Computed values

DFT-HSE06 gives Au_Co in SrCo2Al9 in #191 (on 1 of 4 sublattice sites) a DOS within ~0.4 eV of EF of 0.203 states/eV per atom.
DFT-PBEsol predicts that Sb_Sn in Nb3Mo3SnGe in #146 (on 1 of 4 sublattice sites) has a DOS within ~0.4 eV of EF of 0.454 states/eV per atom.
DFT-r2SCAN predicts that Ti_Ta× (site 1 of 2) in Ti4Ta3NbC8 in #2 (32 atoms per supercell) has a DOS within ~0.4 eV of EF of 0.278 states/eV per atom.
r²SCAN+D3(BJ)-ATM gives Y_Zr (site 2 of 2) in D024 ZrPt3 (on 1 of 8 sublattice sites) a DOS within ~0.4 eV of EF of 0.317 states/eV per atom.
DFT-r2SCAN gives Rh_In× in LaRhIn in #157 (27 atoms per supercell) a DOS within ~0.4 eV of EF of 0.692 states/eV per atom.
HSE06+D3(BJ) gives Ga_Nb (next to 3 S and 3 Se) in Nb2Sn2S7Se in #156 (on 1 of 6 sublattice sites) a DOS within ~0.4 eV of EF of 0.203 states/eV per atom.
SOGGA gives Pb_Mn in full-Heusler MnCo2Al (25% Pb-doped) a DOS within ~0.4 eV of EF of 0.624 states/eV per atom, a DOS spin polarization near EF of 55.01 %, a net magnetic moment of the simulation cell (spin only) of 13.04 Bohr magnetons and a largest local magnetic moment (spin contribution) of 2.690 Bohr magnetons.
DFT-PBEsol gives Pb_Co in CuCoGaO4 in #74 (on 1 of 4 sublattice sites) (remark: not the ground state; doubtful: the cell isn't fully relaxed) a DOS within ~0.4 eV of EF of 0.575 states/eV per atom, a DOS spin polarization near EF of -8.41 %, a net magnetic moment of the simulation cell (spin only) of 9.328 Bohr magnetons and a largest local magnetic moment (spin contribution) of 2.527 Bohr magnetons.
DFT-r2SCAN predicts that Hf_Ti in beta-Ti3Au (on 1 of 24 sublattice sites) has a DOS within ~0.4 eV of EF of 0.998 states/eV per atom.
DFT-PBEsol predicts that Rh_Al× in Hf3RhCoCuAl3 in #174 (27 atoms per supercell) has a DOS within ~0.4 eV of EF of 0.520 states/eV per atom.
BEEF-vdW predicts that La_Ba in BaRh2Zn2 in #139 (on 1 of 5 sublattice sites) has a DOS within ~0.4 eV of EF of 0.419 states/eV per atom.
DFT-PBEsol predicts that As_Ge (site 1 of 4) in Ge2Si3C2 in #160 (on 1 of 12 sublattice sites) (remark: doubtful: it relaxed to a cell whose proportions differ from the given one's by over 8%) has a DOS within ~0.4 eV of EF of 0.183 states/eV per atom.
WC gives Ni3AgAl2 in #123 a DOS within ~0.4 eV of EF of 0.475 states/eV per atom.
WC gives W_Nb in NbRh in #123 (25% W-doped) a DOS within ~0.4 eV of EF of 0.799 states/eV per atom.
DFT-r2SCAN gives Co_Pt in Ir2Pt in #63 (on 1 of 12 sublattice sites) a DOS within ~0.4 eV of EF of 1.079 states/eV per atom, a DOS spin polarization near EF of 2.01 % and a largest local magnetic moment (spin contribution) of 2.142 Bohr magnetons.
SCAN+rVV10 predicts that Pd3AgZn in #12 has a DOS within ~0.4 eV of EF of 0.428 states/eV per atom.